First-principles data

r2SCAN+rVV10 run on SrPbBr4 (P2/m) finished: cell volume per atom = 35.9 Å³ per atom
r2SCAN+rVV10 with HSE06 band edges run on Tl2SiS3 (P-1), thallium vacancy, 2i position, fractional coordinates 0.31, 0.26, 0.61 (remark: further charges may be stable) finished: number of unpaired spins in charge state 0 = 1, number of unpaired spins in charge state -1 = 0.00